Simulation summary

At the GGA-PBEsol level, a substitutional Ru impurity at the Co site (Ru_Co) in TiCoSi [P-62m] (Ru doping level: 16.7%) shows an electronic density of states near the Fermi level (within about 0.4 eV) of 0.677 states/eV per atom, a spin polarization P close to the Fermi level of 0.58 % and a largest local spin magnetic moment μ_spin of 0.102 Bohr magnetons.